DFT results

formula, space group, system, functional, result
Y2Cu4Pb5, "I4/mmm, #139", -, PET-OMAD-S (machine-learned potential), lowest optical phonon at the zone centre (negative if imaginary) -41.49 cm⁻¹
CrWB8, Pmn21, at 8 GPa, r²SCAN, lattice constant a 2.893 Å; lattice constant b 11.16 Å; lattice constant c 4.809 Å; density 6.894 g/cm³; mean distance to the nearest neighbour 1.819 Å
Rb2PbF2I4, "I4/mmm, #139", lattice fixed to that of Cs2PbF2I4, HSE06, mean distance to the nearest neighbour 2.900 Å; mean distance from the Rb site to its 12 nearest neighbours 4.114 Å
NbMoS4, "R3m, #160", at p = 1.5 GPa, LAK, density of states within about 0.2 eV of the Fermi level 0.442 states/eV per atom
P2SeS2O2, "C2/c, #15", -, rev-vdW-DF2, energy of formation -0.3 eV/atom
CdHg3Te4, "Pmn21, #31", "(001) biaxial strain, ε = -2.25%", PET-OMAD-S (machine-learned potential), "energy relative to the unstrained cell 8.034 meV/atom; mean in-plane stress, positive in tension -1.739 GPa"
TiSSe, "I212121, #24", -, optB88-vdW, volume 27 Å³/atom
Hg3SeTe2, "Cc, #9", -, LDA, theoretical band gap 0.0 eV